transition-state theory on optB88-vdW//r2SCAN+rVV10 run on amorphous HfO2 surface bearing 6.7 OH groups per nm², reaction [C6H6N]* + LaCp3 → C5H5* + [C6H6N]La(C5H5)2 (LaCp3 = tris(cyclopentadienyl)lanthanum) at a full inhibitor layer of aniline (bound by aniline + OH* → C6H6N* + H2O; 4.2 per nm²), 1.19 nm² cell, gas at 10 Pa (remark: not checked against measurements; from a constrained structure, not a true saddle; one patch of a glass that a learned potential made; the constraint may raise the top; with estimated vibrations) finished: activation energy of the reaction from the adsorbed state, from the local Arrhenius slope at 250 °C = 2.20 eV, log10 of the rate constant from the adsorbed state in s⁻¹ at 250 °C = -9.7, log10 of the reverse rate constant in s⁻¹ at 250 °C = 3.3, log10 of the reaction probability per impingement at T = 250 °C = -17.7
transition-state theory on r2SCAN+rVV10 run on pristine Cu(111), reaction C4H3S* + H2 → thiophene + H* at a full inhibitor layer of thiophene (bound by thiophene → C4H3S* + ½ H2; 4.7 per nm²), 1.48 nm² cell, gas at 10 Pa (remark: this method missed its lab check on layers' densities and losses; the loss may only thin the layer) finished: common logarithm of the net per-site reaction rate in s⁻¹ at 150 °C, competition from other reactions ignored = -8.8, common logarithm of the net per-site reaction rate in s⁻¹ at 250 °C, competition from other reactions ignored = -6.6, common logarithm of the net per-site reaction rate in s⁻¹ at 350 °C, competition from other reactions ignored = -5.2, common logarithm of the net per-site reaction rate in s⁻¹ at 450 °C, competition from other reactions ignored = -4.1
transition-state theory on rev-vdW-DF2//r2SCAN+rVV10 run on clean (100) surface of TiN, MoCl5 adsorbed on a full inhibitor layer of butylamine (bound by BuNH2 → C4H10N* + ½ H2; 5.6 per nm²), less one molecule per cell,, 1.78 nm² cell (remark: not checked against measurements; with estimated vibrations) finished: k_B T² d ln k_des/dT for molecular desorption at 400 °C = 2.40 eV, lg(k_des/s⁻¹), molecular desorption, T = 250 °C = -3.8, lg(k_des/s⁻¹), molecular desorption, T = 400 °C = 1.3, lg(k_des/s⁻¹), molecular desorption, T = 550 °C = 4.6
RPBE//r2SCAN+rVV10 run on pristine W(110), reaction C2F3O* + H2 → C2HF3O + H* at a full inhibitor layer of CF3COOH (bound by CF3COOH → C2OF3* + O* + ½ H2; 3.4 per nm²), 1.48 nm² cell (remark: r2SCAN+rVV10 missed its lab check on layers' densities and losses) finished: activation barrier from the adsorbed state = 0.05 eV, apparent barrier (transition state vs. separated reactants) = 0.32 eV, largest barrier from any local minimum along the path = 1.03 eV, ΔE_rxn (separated reactants → adsorbed products) = -0.11 eV, ΔE, separated reactants → separated products = 0.50 eV, product desorption energy = 0.61 eV
transition-state theory on r2SCAN+rVV10 run on bare Ru(0001), reaction [C7H5O2]* + Ru(tmm)(CO)3 → [C7H5O2]Ru(tmm)(CO)2* + CO (Ru(tmm)(CO)3 = tricarbonyl(trimethylenemethane)ruthenium) at a full inhibitor layer of benzoic acid (bound by PhCOOH → C7H5O2* + ½ H2; 1.9 per nm²), 1.57 nm² cell, gas at 10 Pa (remark: not checked against measurements; an unconfirmed saddle; with estimated vibrations) finished: log10 of the frequency factor for reaction of the adsorbed molecule in s⁻¹ at 250 °C = 12.5, log10 of the rate constant from the adsorbed state in s⁻¹ at 250 °C = -4.7
transition-state theory on r2SCAN+rVV10 run on methyl-terminated amorphous SiO2 with residual OH (2.8 Si-CH3 and 1.4 OH per nm²), a model of SiOCH, reaction O-H* + Ru(EtCp)2 → O-Ru(EtCp)* + EtCpH (Ru(EtCp)2 = bis(ethylcyclopentadienyl)ruthenium) at a full inhibitor layer of (3-aminopropyl)triethoxysilane (bound by APTES + H* → SiC7H18NO2* + C2H6O; 0.7 per nm²), 1.45 nm² cell, gas at 10 Pa (remark: not checked against measurements; one patch of a glass that a learned potential made; the slab may have a lower form; with estimated vibrations) finished: common logarithm of the net per-site reaction rate in s⁻¹ at 150 °C, competition from other reactions ignored = -26.9, common logarithm of the net per-site reaction rate in s⁻¹ at 250 °C, competition from other reactions ignored = -21.0, common logarithm of the net per-site reaction rate in s⁻¹ at 350 °C, competition from other reactions ignored = -17.1
rev-vdW-DF2//r2SCAN+rVV10 run on hydroxylated rutile SnO2(110) (4.7 terminal and 4.7 bridging OH per nm²), reaction O-[C3H9Si]* + MoO2Cl2 → O-MoO2Cl* + [C3H9Si]Cl at a full inhibitor layer of (dimethylamino)trimethylsilane (bound by SiMe3(NMe2) + H* → SiC3H9* + C2H7N; 2.3 per nm²), 1.29 nm² cell (remark: not checked against measurements; an unconfirmed saddle; sensitive to the slab's thickness) finished: apparent barrier (transition state vs. separated reactants) = 2.13 eV, activation barrier from the adsorbed state = 2.34 eV
optB88-vdW//r2SCAN+rVV10 run on amorphous Si3N4 with 4.3 NH2 and 4.3 NH per nm², carrying the product of CoCp(CO)2 → Co(C5H5)(CO)* + CO, reaction Co(C5H5)(CO)* + H2 → Co(C5H5)(CO)(H2) (which leaves the surface, with the co-reactant's H-H bond parted), 1.16 nm² cell (remark: not checked against measurements; a lower path may exist; a spin crossing wasn't calculated; a structure isn't fully relaxed; its edge-sharing tetrahedra may be unusually reactive; its electronic state is in doubt; one patch of a glass that a learned potential made; the precursor's own reaction is doubtful; the slab has a lower form) finished: activation barrier from the adsorbed state = 1.14 eV, apparent barrier (transition state vs. separated reactants) = 1.02 eV
ωB97M-V//r2SCAN+rVV10 run on a-MoO3 surface (4.1 OH nm⁻²) representing the native oxide of molybdenum, H2O adsorbed on a full inhibitor layer of butylphosphonic acid (bound by BuPO3H2 + OH* → PC4H10O3* + H2O; 3.4 per nm²), 1.46 nm² cell (remark: r2SCAN+rVV10 missed its lab check on layers' densities and losses; one patch of a glass that a learned potential made) finished: adsorption energy for molecular (undissociated) adsorption, negative if favorable = -0.46 eV
HSE06-D3(BJ)//r2SCAN+rVV10 run on Si(100)-(2×1), with one H on each dimer atom, carrying the product of Ru(dmbd)(CO)3 → Ru(dmbd)(CO)2* + CO, reaction Ru(dmbd)(CO)2* + H2 → RuH(CO)2(dmbd·H)* (and then RuC8H12O2 leaves to the gas), 1.18 nm² cell (remark: not checked against measurements) finished: ΔE_rxn (separated reactants → adsorbed products) = 0.16 eV, ΔE, separated reactants → separated products = 0.66 eV, product desorption energy = 0.49 eV
r2SCAN+rVV10 run on amorphous Al2O3 surface bearing 7.2 OH groups per nm², reaction MoCl5 → MoCl4* + Cl* at a full inhibitor layer of 1,2-ethanedithiol (bound by ethanedithiol + OH* → C2H5S2* + H2O; 2.7 per nm²), 1.11 nm² cell (remark: not checked against measurements; one patch of a glass that a learned potential made; the slab has a lower form) finished: ΔE_rxn (separated reactants → adsorbed products) = -0.36 eV
r2SCAN+rVV10 run on wz-CoO(0001) with 5.7 bridging OH nm⁻², as a model of the native oxide on cobalt, reaction O-H* + Ru(PhEt)(Et-chd) → O-Ru(PhEt)(Et-chd·H)* (Ru(PhEt)(Et-chd) = (1-ethyl-1,4-cyclohexadiene)(ethylbenzene)ruthenium), 1.40 nm² cell (remark: not checked against measurements) finished: ΔE_rxn (separated reactants → adsorbed products) = -0.59 eV